formula & space group & theory & remark & total magnetic moment per atom [Bohr magnetons per atom] \\
\hline
VWSe$_{2}$Cl$_{2}$ & #156 & r2SCAN+rVV10 & - & 0.0 \\
SrAs & #189 & r2SCAN & - & 0.0 \\
AgBaErS$_{3}$ & #12 & PBE & 4f moments left out & 0.0 \\
Mg$_{2}$TiO$_{4}$ & #62 & HSE06 & - & 0.0 \\